Calculations on C16H8Cl3Cu2N4S4Se4 (P-1) with r²SCAN+rVV10 yield an unscreened free-carrier plasma energy ħω_p of 0.81 eV, a minimum unscreened plasma energy over polarizations of 0.25 eV, a lowest-energy plasmon of 0.73 eV, a width of the transparency window above the plasmon of 0.64 eV, a solar energy absorption of an opaque layer of 83 % and a luminous transmittance T_lum for a 10 nm thin film of 71 %.